Calculated properties

| compound | symmetry | case | theory | mean ε_trans [%] |
|---|---|---|---|---|
| CdInAlO4 | R3m, no. 160 | uniaxial strain ∥ [0001]: +1% | DFT (PBE) | -0.366 |
| wurtzite GaSb | P63mc | -1.5% uniaxial strain along [11-20] | DFT (PBEsol) | 0.383 |
| ordered Cd0.5Hg0.5Te | P3m1, no. 156 | uniaxial strain ∥ [1-100]: +1.2% | DFT (PBE) | -0.401 |
| 2H-CuInO2 | P63/mmc | +3% uniaxial strain along [0001] | DFT (PBEsol) | -1.188 |